DFT results

| Formula | Symmetry | System | Theory | Result |
|---|---|---|---|---|
| HfTa3P2 | I4mm | - | PBEsol | density of states within about 0.2 eV of the Fermi energy 0.530 states/eV per atom; Drude plasma energy ħω_p averaged over directions 4.470 eV; ab-plane unscreened plasma frequency 4.513 eV; c-axis Drude plasma frequency 4.381 eV; direction-averaged resistivity scaling figure of merit (ρ0λ) 12.02 10⁻¹⁶ Ω m²; resistivity–mean free path product in the basal plane 11.84 10⁻¹⁶ Ω m² |
| V5In | Cmmm | on the lattice of V5Al | PBEsol | EPC constant λ 0.461; electronic mean free path at T = 300 K 3.367 nm |
| LaCu₂Sn₃ | P6/mmm | - | MACE-MPA-0 (machine-learned potential) | Voigt–Reuss–Hill shear modulus 13.83 GPa; E_VRH 38.79 GPa; stiffness matrix element C11 89.09 GPa; stiffness matrix element C12 52.76 GPa; stiffness matrix element C13 50.88 GPa; stiffness matrix element C33 111.5 GPa |
| Ba₄SrN₂S₂ | C2/m | - | DD-RSH-CAM | calculated band gap Eg 1.8 eV |